Simulation summary

Task: estimate the PET-MAD-S 1.6 (machine-learned potential) result for HgInPS (R3m).
Answer: bulk modulus 60 GPa